r²SCAN gives Ag$_3$Mg$_2$Sr (P6/mmm, hexagonal) a CIELAB lightness of 93, a redness (a*) of -3, a yellowness (b*) of 15 and a chroma C* of 15. r²SCAN gives Ca2Ni3PdSn4 (P-4m2) an avg. Bader vol. (Ca) of 14.5 Å³, an avg. Bader vol. (Ni) of 18.0 Å³, an avg. Bader vol. (Pd) of 22.4 Å³ and an avg. Bader vol. (Sn) of 24.3 Å³. r²SCAN predicts that InZr$_4$SbN$_2$ (P-6m2, hexagonal) has a principal EFG component V$_{zz}$ at the In site of -25.5 ×10²¹ V/m², a η$_Q$(In) of 0.00, a magnitude of the In quadrupole coupling constant of 476 MHz, a max. NQR freq. (In) of 79.4 MHz, a principal EFG component V$_{zz}$ at the Sb site of -11.4 ×10²¹ V/m² and a η$_Q$(Sb) of 0.00. r²SCAN predicts that HfCoRbS$_3$ (P2$_1$/m, monoclinic) has an electron band mass of 0.70 m₀.